Relaxed structures from a DFT study of Ti(HN(CH3)2)(N(CH3)2)Cp(NH) adsorbed on N/Ti-terminated TiN(100)

They can include metastable forms and reference structures, such as a clean host or a free molecule. Learned potentials proposed many of the starting structures, and made any amorphous part.

A slab (C9H19N63Ti61), relaxed in rev-vdW-DF2 with the first 60 atoms held:
152
Lattice="12.3329 0 0 -5.8037 10.882 0 0 0 27.5" pbc="T T F"
N 0.01 0 6
Ti 7.627 0.363 6
N 2.912 0.726 6
Ti 10.529 1.088 6
N 5.814 1.451 6
Ti 1.098 1.814 6
N 8.716 2.176 6
Ti 4 2.539 6
N -0.715 2.902 6
Ti 6.902 3.265 6
N 2.186 3.627 6
Ti 9.804 3.99 6
N 5.088 4.353 6
Ti 0.373 4.715 6
N 7.99 5.078 6
Ti 3.275 5.441 6
N -1.441 5.804 6
Ti 6.177 6.167 6
N 1.461 6.529 6
Ti -3.255 6.892 6
N 4.363 7.255 6
Ti -0.353 7.617 6
N 7.265 7.98 6
Ti 2.549 8.343 6
N -2.166 8.706 6
Ti 5.451 9.068 6
N 0.736 9.431 6
Ti -3.98 9.794 6
N 3.637 10.156 6
Ti -1.078 10.519 6
Ti 0.01 0 8.115
N 7.627 0.363 8.115
Ti 2.912 0.726 8.115
N 10.529 1.088 8.115
Ti 5.814 1.451 8.115
N 1.098 1.814 8.115
Ti 8.716 2.176 8.115
N 4 2.539 8.115
Ti -0.715 2.902 8.115
N 6.902 3.265 8.115
Ti 2.186 3.627 8.115
N 9.804 3.99 8.115
Ti 5.088 4.353 8.115
N 0.373 4.715 8.115
Ti 7.99 5.078 8.115
N 3.275 5.441 8.115
Ti -1.441 5.804 8.115
N 6.177 6.167 8.115
Ti 1.461 6.529 8.115
N -3.255 6.892 8.115
Ti 4.363 7.255 8.115
N -0.353 7.617 8.115
Ti 7.265 7.98 8.115
N 2.549 8.343 8.115
Ti -2.166 8.706 8.115
N 5.451 9.068 8.115
Ti 0.736 9.431 8.115
N -3.98 9.794 8.115
Ti 3.637 10.156 8.115
N -1.078 10.519 8.115
N 0.016 0.003 10.243
Ti 7.627 0.363 10.225
Ti 10.534 1.083 10.218
Ti 1.116 1.829 10.23
N 8.715 2.177 10.245
N -0.713 2.9 10.242
Ti 6.88 3.267 10.22
Ti 9.804 3.991 10.219
Ti 0.394 4.701 10.232
N 7.989 5.075 10.246
Ti 3.279 5.404 10.221
N -1.438 5.8 10.245
Ti 6.158 6.133 10.237
N 1.464 6.527 10.242
Ti -3.261 6.898 10.217
N 4.36 7.25 10.244
Ti -0.359 7.617 10.216
N 7.257 7.971 10.242
Ti 2.551 8.343 10.219
N -2.168 8.707 10.24
Ti 5.458 9.069 10.218
N 0.736 9.43 10.24
Ti -3.978 9.796 10.224
N 3.641 10.154 10.244
Ti -1.08 10.528 10.224
N 2.918 0.737 10.265
N 5.808 1.457 10.262
N 2.185 3.626 10.252
N 5.09 4.353 10.255
Ti 4 2.574 10.38
Ti 8.736 2.178 12.232
Ti -0.725 2.897 12.235
Ti 7.998 5.074 12.237
Ti -1.442 5.8 12.234
Ti 1.452 6.545 12.229
Ti 4.359 7.266 12.23
Ti 7.266 7.976 12.237
Ti -2.158 8.691 12.229
Ti 0.736 9.413 12.229
Ti 3.636 10.152 12.238
Ti 6.523 10.876 12.232
Ti 2.885 0.675 12.27
Ti 5.869 1.421 12.28
N 6.939 3.255 12.339
N 3.259 5.472 12.321
N 7.632 0.356 12.402
N 10.532 1.082 12.395
N 1.084 1.8 12.361
Ti 2.151 3.651 12.394
N 9.804 3.987 12.394
N 0.347 4.727 12.367
N 6.195 6.194 12.367
N -3.253 6.888 12.389
N -0.356 7.614 12.393
N 2.549 8.341 12.393
N 5.449 9.067 12.39
N -3.979 9.787 12.409
N -1.074 10.496 12.366
N 4 2.529 12.511
Ti 5.099 4.393 12.453
Ti 4.02 2.812 14.525
N 5.062 4.324 14.47
H 6.112 0.495 14.634
N 2.106 3.706 14.628
H 0.001 3.467 14.839
H 2.927 5.647 14.814
H 0.943 1.941 14.862
H 8.106 7.457 14.861
H 6.361 7.863 14.934
H -2.288 10.622 14.914
H 5.779 4.829 15.013
H 1.125 5.567 14.956
C 5.358 0.995 15.244
C 0.952 2.992 15.178
C 2.086 5.06 15.199
C 3.998 0.577 15.418
C 7.237 7.554 15.532
C 5.604 2.061 16.15
H 6.54 2.606 16.244
N 6.957 6.269 16.163
H 0.942 3.037 16.285
H 2.159 5.028 16.305
H 7.445 8.372 16.256
C 3.424 1.399 16.416
H 7.807 5.914 16.606
H 4.938 6.585 16.633
H 2.4 1.34 16.773
C 4.409 2.317 16.866
C 5.884 6.356 17.149
H 4.26 3.101 17.605
H 5.761 5.387 17.653
H 6.053 7.138 17.918

A slab (C9H19N63Ti61, net moment 0.4 μB), relaxed in rev-vdW-DF2 with the first 60 atoms held:
152
Lattice="12.3329 0 0 -5.8037 10.882 0 0 0 27.5" pbc="T T F"
N 0.01 0 6
Ti 7.627 0.363 6
N 2.912 0.726 6
Ti 10.529 1.088 6
N 5.814 1.451 6
Ti 1.098 1.814 6
N 8.716 2.176 6
Ti 4 2.539 6
N -0.715 2.902 6
Ti 6.902 3.265 6
N 2.186 3.627 6
Ti 9.804 3.99 6
N 5.088 4.353 6
Ti 0.373 4.715 6
N 7.99 5.078 6
Ti 3.275 5.441 6
N -1.441 5.804 6
Ti 6.177 6.167 6
N 1.461 6.529 6
Ti -3.255 6.892 6
N 4.363 7.255 6
Ti -0.353 7.617 6
N 7.265 7.98 6
Ti 2.549 8.343 6
N -2.166 8.706 6
Ti 5.451 9.068 6
N 0.736 9.431 6
Ti -3.98 9.794 6
N 3.637 10.156 6
Ti -1.078 10.519 6
Ti 0.01 0 8.115
N 7.627 0.363 8.115
Ti 2.912 0.726 8.115
N 10.529 1.088 8.115
Ti 5.814 1.451 8.115
N 1.098 1.814 8.115
Ti 8.716 2.176 8.115
N 4 2.539 8.115
Ti -0.715 2.902 8.115
N 6.902 3.265 8.115
Ti 2.186 3.627 8.115
N 9.804 3.99 8.115
Ti 5.088 4.353 8.115
N 0.373 4.715 8.115
Ti 7.99 5.078 8.115
N 3.275 5.441 8.115
Ti -1.441 5.804 8.115
N 6.177 6.167 8.115
Ti 1.461 6.529 8.115
N -3.255 6.892 8.115
Ti 4.363 7.255 8.115
N -0.353 7.617 8.115
Ti 7.265 7.98 8.115
N 2.549 8.343 8.115
Ti -2.166 8.706 8.115
N 5.451 9.068 8.115
Ti 0.736 9.431 8.115
N -3.98 9.794 8.115
Ti 3.637 10.156 8.115
N -1.078 10.519 8.115
N 0.013 0.01 10.248
Ti 7.634 0.36 10.218
N 2.913 0.728 10.247
Ti 10.529 1.084 10.217
N 5.812 1.452 10.244
Ti 1.116 1.842 10.233
N 8.72 2.176 10.245
Ti 3.979 2.554 10.231
N -0.712 2.906 10.246
Ti 6.906 3.262 10.221
Ti 9.808 3.994 10.225
N 5.084 4.354 10.234
Ti 0.403 4.724 10.233
N 7.992 5.079 10.242
N -1.437 5.801 10.232
Ti 6.176 6.166 10.224
Ti -3.255 6.894 10.222
N 4.357 7.248 10.242
Ti -0.337 7.603 10.229
N 7.263 7.982 10.243
Ti 2.536 8.324 10.237
N -2.163 8.706 10.24
Ti 5.45 9.07 10.217
N 0.736 9.429 10.244
Ti -3.985 9.796 10.217
N 3.636 10.15 10.245
Ti -1.076 10.52 10.221
N 2.186 3.627 10.27
Ti 3.241 5.426 10.274
N 1.46 6.529 10.273
Ti 2.915 0.726 12.237
Ti 5.821 1.44 12.231
Ti 8.719 2.179 12.239
Ti -0.718 2.895 12.234
Ti 5.11 4.331 12.222
Ti 7.998 5.081 12.232
Ti -1.457 5.804 12.232
Ti 4.371 7.279 12.222
Ti 7.273 7.982 12.235
Ti -2.17 8.716 12.226
Ti 0.739 9.435 12.237
Ti 3.636 10.166 12.236
Ti -5.794 10.876 12.237
N 0.351 4.712 12.334
N -0.362 7.637 12.34
N 7.631 0.364 12.395
N 10.529 1.087 12.391
N 1.089 1.792 12.37
N 4.017 2.53 12.378
N 6.907 3.264 12.391
Ti 2.172 3.639 12.449
N 9.803 3.988 12.398
N 3.296 5.451 12.437
N 6.182 6.169 12.395
Ti 1.432 6.518 12.391
N -3.256 6.897 12.396
N 2.553 8.35 12.401
N 5.453 9.068 12.397
N -3.979 9.795 12.392
N -1.077 10.52 12.395
H 3.948 5.703 14.213
H -1.125 6.672 14.341
N 2.009 3.5 14.589
H -0.589 4.971 14.704
H 1.866 2.505 14.797
H 4.745 3.588 14.799
H 6.106 4.785 14.81
N 0.95 6.438 14.8
H 0.367 8.487 14.815
C -0.455 6.033 14.962
H 2.09 8.198 15.147
N 4.167 5.573 15.234
C 5.162 4.479 15.296
H 5.678 7.076 15.263
C 1.081 7.802 15.323
H 4.022 7.652 15.618
Ti 2.129 4.94 15.692
C 4.729 6.826 15.77
H -0.821 6.183 15.994
H 5.379 4.218 16.34
H 0.852 7.863 16.408
H 4.92 6.718 16.847
H 0.284 3.007 17.166
H 2.924 2.482 17.363
C 1.06 3.719 17.436
C 2.447 3.441 17.546
C 0.866 5.095 17.729
H -0.088 5.612 17.758
C 3.104 4.647 17.892
C 2.13 5.672 18.005
H 4.172 4.767 18.057
H 2.319 6.715 18.25

A slab (C9H19N63Ti61), relaxed in rev-vdW-DF2 with the first 60 atoms held:
152
Lattice="12.3329 0 0 -5.8037 10.882 0 0 0 27.5" pbc="T T F"
N 0.01 0 6
Ti 7.627 0.363 6
N 2.912 0.726 6
Ti 10.529 1.088 6
N 5.814 1.451 6
Ti 1.098 1.814 6
N 8.716 2.176 6
Ti 4 2.539 6
N -0.715 2.902 6
Ti 6.902 3.265 6
N 2.186 3.627 6
Ti 9.804 3.99 6
N 5.088 4.353 6
Ti 0.373 4.715 6
N 7.99 5.078 6
Ti 3.275 5.441 6
N -1.441 5.804 6
Ti 6.177 6.167 6
N 1.461 6.529 6
Ti -3.255 6.892 6
N 4.363 7.255 6
Ti -0.353 7.617 6
N 7.265 7.98 6
Ti 2.549 8.343 6
N -2.166 8.706 6
Ti 5.451 9.068 6
N 0.736 9.431 6
Ti -3.98 9.794 6
N 3.637 10.156 6
Ti -1.078 10.519 6
Ti 0.01 0 8.115
N 7.627 0.363 8.115
Ti 2.912 0.726 8.115
N 10.529 1.088 8.115
Ti 5.814 1.451 8.115
N 1.098 1.814 8.115
Ti 8.716 2.176 8.115
N 4 2.539 8.115
Ti -0.715 2.902 8.115
N 6.902 3.265 8.115
Ti 2.186 3.627 8.115
N 9.804 3.99 8.115
Ti 5.088 4.353 8.115
N 0.373 4.715 8.115
Ti 7.99 5.078 8.115
N 3.275 5.441 8.115
Ti -1.441 5.804 8.115
N 6.177 6.167 8.115
Ti 1.461 6.529 8.115
N -3.255 6.892 8.115
Ti 4.363 7.255 8.115
N -0.353 7.617 8.115
Ti 7.265 7.98 8.115
N 2.549 8.343 8.115
Ti -2.166 8.706 8.115
N 5.451 9.068 8.115
Ti 0.736 9.431 8.115
N -3.98 9.794 8.115
Ti 3.637 10.156 8.115
N -1.078 10.519 8.115
N 0.005 0.003 10.239
N 2.913 0.725 10.244
Ti 10.502 1.067 10.243
Ti 1.098 1.815 10.216
Ti 4.032 2.521 10.236
N -0.716 2.896 10.239
Ti 6.903 3.232 10.229
N 2.194 3.623 10.246
Ti 9.803 3.986 10.216
N 5.091 4.35 10.247
Ti 0.372 4.719 10.213
N 7.985 5.075 10.236
Ti 3.272 5.441 10.213
N -1.44 5.805 10.239
Ti 6.173 6.169 10.22
N 1.466 6.537 10.237
Ti -3.253 6.891 10.211
N 4.36 7.258 10.24
Ti -0.347 7.623 10.216
N 7.259 7.983 10.24
Ti 2.559 8.379 10.238
N -2.165 8.711 10.235
Ti 5.429 9.084 10.226
Ti -3.985 9.794 10.218
Ti -1.058 10.538 10.213
N 5.819 1.448 10.267
N 8.713 2.168 10.273
N 0.742 9.443 10.253
N 3.628 10.165 10.277
Ti 7.623 0.379 10.387
Ti 0.017 0.004 12.233
Ti 2.903 0.723 12.232
Ti -0.685 2.911 12.224
Ti 2.192 3.627 12.234
Ti 5.091 4.352 12.234
Ti 7.983 5.115 12.218
Ti -1.435 5.814 12.223
Ti 1.465 6.51 12.22
Ti 4.365 7.241 12.233
Ti 7.263 7.984 12.227
Ti -2.19 8.695 12.218
Ti 8.753 2.236 12.319
N 6.906 3.303 12.348
N 9.824 4.021 12.345
N 5.465 9.054 12.347
Ti 0.708 9.395 12.261
N -1.107 10.489 12.32
N 10.556 1.109 12.384
N 1.102 1.817 12.389
N 3.982 2.545 12.391
N 0.378 4.719 12.391
N 3.273 5.438 12.39
N 6.176 6.168 12.393
N -3.255 6.895 12.39
N -0.36 7.612 12.376
N 2.541 8.324 12.367
N -3.983 9.791 12.393
Ti 5.791 1.431 12.504
Ti 3.658 10.141 12.456
N 7.635 0.371 12.575
H 9.306 3.487 14.344
H 0.794 8.604 14.44
N 5.828 1.265 14.471
N 3.796 9.96 14.614
H 11.274 0.39 14.651
Ti 7.659 0.829 14.732
H -0.615 9.694 14.747
H 4.385 7.915 14.814
H 2.632 8.185 14.833
H 5.867 9.537 14.838
H 5.188 1.794 15.07
C 8.82 2.873 15.101
C 5.128 10.327 15.098
H 6.746 3.704 15.185
C 3.583 8.625 15.15
C 0.165 9.074 15.213
C 7.505 3.058 15.618
H -0.306 8.243 15.772
H 10.517 1.651 15.863
C 9.484 1.951 15.954
N 0.993 9.937 16.068
H 5.162 10.435 16.204
H 3.651 8.603 16.265
H 1.813 9.402 16.371
C 7.356 2.228 16.747
C 8.577 1.527 16.943
H 5.187 0.068 16.966
H 6.448 2.124 17.333
C 0.211 10.293 17.266
H 8.789 0.799 17.725
H -0.211 9.389 17.74
H 0.839 10.815 17.996

A slab (C9H19N63Ti61), relaxed in rev-vdW-DF2 with the first 60 atoms held:
152
Lattice="12.3329 0 0 -5.8037 10.882 0 0 0 27.5" pbc="T T F"
N 0.01 0 6
Ti 7.627 0.363 6
N 2.912 0.726 6
Ti 10.529 1.088 6
N 5.814 1.451 6
Ti 1.098 1.814 6
N 8.716 2.176 6
Ti 4 2.539 6
N -0.715 2.902 6
Ti 6.902 3.265 6
N 2.186 3.627 6
Ti 9.804 3.99 6
N 5.088 4.353 6
Ti 0.373 4.715 6
N 7.99 5.078 6
Ti 3.275 5.441 6
N -1.441 5.804 6
Ti 6.177 6.167 6
N 1.461 6.529 6
Ti -3.255 6.892 6
N 4.363 7.255 6
Ti -0.353 7.617 6
N 7.265 7.98 6
Ti 2.549 8.343 6
N -2.166 8.706 6
Ti 5.451 9.068 6
N 0.736 9.431 6
Ti -3.98 9.794 6
N 3.637 10.156 6
Ti -1.078 10.519 6
Ti 0.01 0 8.115
N 7.627 0.363 8.115
Ti 2.912 0.726 8.115
N 10.529 1.088 8.115
Ti 5.814 1.451 8.115
N 1.098 1.814 8.115
Ti 8.716 2.176 8.115
N 4 2.539 8.115
Ti -0.715 2.902 8.115
N 6.902 3.265 8.115
Ti 2.186 3.627 8.115
N 9.804 3.99 8.115
Ti 5.088 4.353 8.115
N 0.373 4.715 8.115
Ti 7.99 5.078 8.115
N 3.275 5.441 8.115
Ti -1.441 5.804 8.115
N 6.177 6.167 8.115
Ti 1.461 6.529 8.115
N -3.255 6.892 8.115
Ti 4.363 7.255 8.115
N -0.353 7.617 8.115
Ti 7.265 7.98 8.115
N 2.549 8.343 8.115
Ti -2.166 8.706 8.115
N 5.451 9.068 8.115
Ti 0.736 9.431 8.115
N -3.98 9.794 8.115
Ti 3.637 10.156 8.115
N -1.078 10.519 8.115
N 0.011 0.002 10.248
Ti 7.626 0.359 10.221
N 2.909 0.727 10.246
Ti 10.546 1.115 10.234
N 5.814 1.451 10.246
Ti 1.078 1.829 10.233
N 8.715 2.176 10.245
Ti 4 2.539 10.224
Ti 6.901 3.264 10.221
N 2.186 3.626 10.24
Ti 9.825 3.978 10.228
N 5.089 4.353 10.243
N 7.993 5.077 10.24
Ti 3.274 5.44 10.226
N -1.441 5.803 10.246
Ti 6.172 6.171 10.219
N 1.457 6.522 10.239
Ti -3.255 6.893 10.223
N 4.36 7.256 10.245
Ti -0.353 7.619 10.224
N 7.264 7.981 10.245
Ti 2.548 8.342 10.217
N -2.166 8.706 10.246
Ti 5.45 9.068 10.221
N 0.738 9.43 10.245
Ti -3.98 9.794 10.222
N 3.642 10.163 10.25
Ti -1.073 10.517 10.22
N -0.716 2.901 10.272
Ti 0.359 4.689 10.257
Ti 2.918 0.717 12.235
Ti 5.814 1.451 12.241
Ti 8.707 2.175 12.233
Ti 2.203 3.611 12.236
Ti 5.095 4.354 12.236
Ti 7.981 5.083 12.227
Ti -1.457 5.812 12.237
Ti 1.469 6.548 12.223
Ti 4.37 7.256 12.237
Ti 7.265 7.981 12.241
Ti -2.166 8.708 12.24
Ti 0.732 9.436 12.239
Ti 3.633 10.148 12.238
Ti -5.788 10.879 12.239
N 7.626 0.362 12.393
N 10.514 1.065 12.364
N 1.117 1.804 12.373
N 4.003 2.539 12.397
Ti -0.723 2.91 12.434
N 6.902 3.267 12.398
N 9.785 4.001 12.359
N 0.38 4.727 12.437
N 3.278 5.445 12.392
N 6.176 6.169 12.393
N -3.255 6.892 12.398
N -0.352 7.619 12.405
N 2.549 8.342 12.398
N 5.452 9.068 12.393
N -3.978 9.794 12.396
N -1.077 10.519 12.395
H 0.674 4.943 14.335
H 10.907 1.748 14.526
N -0.887 2.623 14.608
H 8.887 4.238 14.753
H 2.978 4.486 14.818
H 1.905 3.03 14.922
H -1.958 6.45 15.158
N 0.945 4.868 15.348
H 2.148 6.63 15.309
C 2.151 4.006 15.372
C 9.348 4.536 15.692
H 0.415 6.894 15.67
C 1.266 6.223 15.837
C -2.157 5.669 15.893
Ti -0.769 3.696 16.046
H 0.391 0.935 16.096
H 2.464 3.831 16.41
C 9.33 3.792 16.895
H 1.492 6.186 16.913
C 0.655 1.262 17.108
H 8.818 2.845 17.053
H 1.757 1.193 17.221
C -1.708 5.65 17.25
N 0.192 2.622 17.343
H -1.069 6.394 17.722
H 0.215 0.555 17.84
C -2.231 4.496 17.863
C 0.568 3.052 18.677
H 1.663 2.95 18.828
H 0.305 4.104 18.852
H -2.059 4.176 18.887
H 0.082 2.438 19.464

A slab (C9H19N63Ti61), relaxed in rev-vdW-DF2 with the first 60 atoms held:
152
Lattice="12.3329 0 0 -5.8037 10.882 0 0 0 27.5" pbc="T T F"
N 0.01 0 6
Ti 7.627 0.363 6
N 2.912 0.726 6
Ti 10.529 1.088 6
N 5.814 1.451 6
Ti 1.098 1.814 6
N 8.716 2.176 6
Ti 4 2.539 6
N -0.715 2.902 6
Ti 6.902 3.265 6
N 2.186 3.627 6
Ti 9.804 3.99 6
N 5.088 4.353 6
Ti 0.373 4.715 6
N 7.99 5.078 6
Ti 3.275 5.441 6
N -1.441 5.804 6
Ti 6.177 6.167 6
N 1.461 6.529 6
Ti -3.255 6.892 6
N 4.363 7.255 6
Ti -0.353 7.617 6
N 7.265 7.98 6
Ti 2.549 8.343 6
N -2.166 8.706 6
Ti 5.451 9.068 6
N 0.736 9.431 6
Ti -3.98 9.794 6
N 3.637 10.156 6
Ti -1.078 10.519 6
Ti 0.01 0 8.115
N 7.627 0.363 8.115
Ti 2.912 0.726 8.115
N 10.529 1.088 8.115
Ti 5.814 1.451 8.115
N 1.098 1.814 8.115
Ti 8.716 2.176 8.115
N 4 2.539 8.115
Ti -0.715 2.902 8.115
N 6.902 3.265 8.115
Ti 2.186 3.627 8.115
N 9.804 3.99 8.115
Ti 5.088 4.353 8.115
N 0.373 4.715 8.115
Ti 7.99 5.078 8.115
N 3.275 5.441 8.115
Ti -1.441 5.804 8.115
N 6.177 6.167 8.115
Ti 1.461 6.529 8.115
N -3.255 6.892 8.115
Ti 4.363 7.255 8.115
N -0.353 7.617 8.115
Ti 7.265 7.98 8.115
N 2.549 8.343 8.115
Ti -2.166 8.706 8.115
N 5.451 9.068 8.115
Ti 0.736 9.431 8.115
N -3.98 9.794 8.115
Ti 3.637 10.156 8.115
N -1.078 10.519 8.115
Ti 7.647 0.351 10.232
N 2.912 0.723 10.246
Ti 10.536 1.052 10.224
N 5.818 1.451 10.245
Ti 1.08 1.777 10.238
N 8.718 2.176 10.243
Ti 4 2.549 10.22
N -0.718 2.897 10.248
Ti 6.896 3.275 10.226
N 2.181 3.618 10.25
Ti 9.8 3.993 10.226
N 5.087 4.355 10.241
Ti 0.378 4.717 10.214
N 7.99 5.078 10.243
Ti 3.285 5.444 10.225
N -1.439 5.801 10.243
Ti 6.175 6.172 10.207
N 1.468 6.532 10.244
Ti -3.261 6.885 10.228
Ti -0.35 7.613 10.216
Ti 2.569 8.355 10.234
N -2.17 8.705 10.247
N 0.738 9.43 10.24
Ti -4.004 9.793 10.22
Ti -1.078 10.521 10.215
N 4.37 7.268 10.266
N 7.257 7.985 10.267
N 3.637 10.154 10.253
N -5.792 10.878 10.257
Ti 5.452 9.1 10.396
Ti 2.923 0.723 12.235
Ti 5.81 1.45 12.232
Ti 8.709 2.198 12.227
Ti -0.716 2.911 12.233
Ti 2.192 3.625 12.236
Ti -1.443 5.798 12.235
Ti 1.447 6.525 12.23
Ti -2.15 8.707 12.23
Ti 0.723 9.425 12.23
N 10.516 1.117 12.333
Ti 5.102 4.348 12.257
Ti 7.976 5.073 12.264
N 6.177 6.157 12.274
Ti 4.35 7.186 12.29
Ti 7.314 7.926 12.304
N -3.944 9.781 12.345
Ti 0.025 0.022 12.441
N 7.603 0.373 12.369
N 1.116 1.839 12.381
N 4.001 2.535 12.395
N 6.9 3.254 12.377
N 9.805 3.989 12.404
N 0.372 4.714 12.387
N 3.266 5.432 12.389
N -3.238 6.89 12.377
N -0.349 7.611 12.395
N 2.534 8.328 12.369
Ti 3.6 10.177 12.386
N -1.077 10.516 12.392
N 5.45 9.054 12.498
Ti 5.446 9.329 14.511
N 6.525 10.802 14.489
N 3.545 10.218 14.64
H 10.119 1.296 14.822
H 1.445 9.903 14.816
H 8.318 1.18 14.896
H 2.433 8.415 14.871
H 6.872 3.976 15.048
C 7.456 6.128 15.031
H 8.545 6.094 15.045
H 0.581 0.539 15.057
C 6.579 5.025 15.056
C 5.252 5.511 15.104
C 6.684 7.32 15.105
C 9.277 0.694 15.184
H 4.342 4.914 15.164
C 5.298 6.924 15.159
C 2.406 9.47 15.177
H 7.138 8.271 15.424
H 4.433 7.52 15.479
H 9.288 0.695 16.298
H 2.362 9.531 16.284
H -4.866 10.439 16.899
H 5.081 10.474 16.935
N 5.542 9.558 16.96
H 3.734 8.581 17.489
C 6.89 9.751 17.527
H 7.407 8.781 17.552
H 5.223 7.666 17.824
C 4.768 8.666 17.843
H 6.847 10.143 18.559
H 4.758 9.031 18.886
